Computed values

[PBEsol ΔSCF on r2SCAN+rVV10 geometries] clean monoclinic ZrO2(-111) slab, surface Zr atom (bonded to H and 6 O; 0.8 Å below the adsorbate-free surface's top heavy atom) beside reacted SiH4 (split into SiH3 (on O) and H (on Zr)), coverage 0.75 per nm² (remark: its lab check passed, but had no case like this; its calibration, in a metal, may not carry over; other products may be lower; less sure for a transition metal in a compound): core-level Zr 3d5/2 binding energy (from the vacuum level of the adsorbate-free surface, calibrated to one measured line) = 185.92 eV